{"compound": "Ir3Cu2", "space_group": "R-3m", "method": "PBEsol", "average DOS within approximately ±0.2 eV of the Fermi level [states/eV per atom]": 0.931, "G_H [GPa]": 131.1, "E_Hill [GPa]": 341.4, "elastic tensor component C11 [GPa]": 540.3, "elastic tensor component C12 [GPa]": 200.2, "elastic tensor component C13 [GPa]": 166.5}
{"compound": "MnFe2Ge", "system": "(110) film, about 8 Å thick, with Ru for the outermost Fe", "method": "HSE06", "average DOS within approximately ±0.2 eV of the Fermi level [states/eV per atom]": 0.289, "maximum site-projected spin moment [μ_B]": 3.757}
{"compound": "(001) Ti2TaNb8 surface", "space_group": "C2/m", "system": "12.3 Å film", "method": "HISS", "average DOS within approximately ±0.2 eV of the Fermi level [states/eV per atom]": 0.980}
{"compound": "TbRu2P2", "space_group": "I4/mmm", "method": "HISS", "average DOS within approximately ±0.2 eV of the Fermi level [states/eV per atom]": 0.252, "spin polarization near the Fermi level [%]": 7.28, "maximum site-projected spin moment [μ_B]": 6.053}
{"compound": "LaY2In6", "space_group": "P6/mmm", "method": "HSE06", "remark": "doubtful", "average DOS within approximately ±0.2 eV of the Fermi level [states/eV per atom]": 0.336}
{"compound": "Sr6RhSb2", "space_group": "P-62m", "system": "(10-10) surface, 15.0 Å film", "method": "PBEsol", "remark": "doubtful", "average DOS within approximately ±0.2 eV of the Fermi level [states/eV per atom]": 0.566}
{"compound": "(110) Heusler Co2MnGa surface", "space_group": "Fm-3m", "system": "8.0 Å film", "method": "PBEsol", "average DOS within approximately ±0.2 eV of the Fermi level [states/eV per atom]": 1.001, "spin polarization near the Fermi level [%]": 19.14, "maximum site-projected spin moment [μ_B]": 3.044}
{"compound": "(0001) Ba4Zn2In surface", "space_group": "R-3m", "system": "9.3 Å film", "method": "HISS", "average DOS within approximately ±0.2 eV of the Fermi level [states/eV per atom]": 0.695}